Computed values

Within r²SCAN+rVV10, one Cs atom on free-standing monolayer h-BN with a Stone-Wales defect (where it lands from below) (remark: the atom heals the defect) is found to have a Q_B(Cs) of 0.19 e, a Hirshfeld spin population of Cs, N↑ − N↓ of 0.73 μ_B, a total spin magnetic moment of 1 μ_B, a minimum Cs–N distance of 3.69 Å and a minimum Cs–B distance of 3.71 Å.